compound; system; theory; remark; ¹⁷O NMR quadrupolar coupling parameter C_Q [MHz]
InGaZnO4 in the amorphous phase; "O atom (bonded to 3 In; 2.74 Å from the defect) at an O vacancy holding one H (charge -1; as H on metal; the missing O was bonded to 2 In and 1 Ga; nearest metals Ga at 2.1 Å, Ga at 2.3 Å, In at 2.6 Å, In at 2.8 Å and In at 3.5 Å)"; HSE06 on r2SCAN geometries; "such values missed their lab check; a learned potential made the glass; it may ionize in a larger cell; metals trap two of the electrons, and in HSE06 such forms are almost never as stable as charge +1"; 5.31